{"compound": "Si (elemental silicon)", "system": "chlorine substitutional, charge +2, spin 1/2, about C2v symmetry, nucleus: Si with 4 Si at 2.35 to 2.37 Å, 3.54 Å from the atom with the most spin, mean of 2 alike", "method": "PBEsol on HSE06 geometries", "remark": "another electronic state than HSE06's; the isotropic part lacks core polarization", "isotropic ²⁹Si hyperfine coupling a [MHz]": -0.87, "axial ²⁹Si hyperfine coupling b (A∥ = a + 2b) [MHz]": -0.78}
{"compound": "4H-carborundum", "system": "complex formed by arsenic at the silicon position and a vacancy on the silicon sublattice, 4H polytype, charge -1, spin 1, on the quasi-cubic site of Si and the quasi-cubic site of Si, about C1 symmetry, nucleus: Si with 4 C at 1.83 to 1.90 Å, 1.83 Å from the atom with the most spin, the lower in isotropic coupling's size of 2 such", "method": "HSE06", "remark": "the isotropic part lacks core polarization", "isotropic ²⁹Si hyperfine coupling a [MHz]": 16.2, "axial ²⁹Si hyperfine coupling b (A∥ = a + 2b) [MHz]": 0.25}